We ran DFT-HSE06 on a B dopant on a Sn site in Cu$_{2}$ZnSnS$_{4}$ (I-4) (1 in every 4 substituted) and found that its computed largest E$_{g}$ near the Fermi energy is 1.564 eV and its computed ε(lowest unoccupied) − ε(highest occupied) is 0.000 eV.

When Au6CuAl2 (Fmmm) is calculated with HSEsol, the near-Fermi-level density of states (DOS, window half-width ≈ 0.2 eV) is 0.238 states/eV per atom.

When the Lu$_{2}$Cu$_{2}$In (1 0 0) surface (P4/mbm) (thickness t = 10.9 Å) is calculated with WC, the computed energy gap is 0.00 eV.

We ran DFT (LDA) on the Sc$_{2}$ZrCoCu$_{2}$Al$_{3}$ (0 1 0) surface (Amm2) (thickness t = 17.0 Å) and found that its near-Fermi-level density of states (DOS, window half-width ≈ 0.2 eV) is 0.936 states/eV per atom.

We ran r2SCAN+rVV10 on an Au dopant on a Ru site in MoRu$_{2}$Ni (P4/mmm) (1 in every 16 substituted) and found that its substitutional energy is 0.82 eV.

When RuCo3Ni2Cu2 (P-1) is calculated with DFT-r2SCAN, the E$_{form}$ is 0.13 eV/atom.

We ran r2SCAN+SOC on the GaAl$_{2}$B$_{2}$N$_{5}$ (0 1 0) surface (Imm2) (thickness t = 14.3 Å) and found that its VBM depth below vacuum is 4.26 eV.

When the UCrO$_{4}$ (0 0 1) surface (P2$_{1}$/c) (thickness t = 10.7 Å) is calculated with DFT-HSE06, the magnetic moment per atom is 0.67 μ_B/atom.